Calculated properties

- ScCr2Co in Imma, orthorhombic: r²SCAN theoretical band gap Eg 0.00 eV
- SrSb2 in P21/m, monoclinic: HSE06 with spin-orbit coupling SOC-induced band gap narrowing (HSE06) 0.00 eV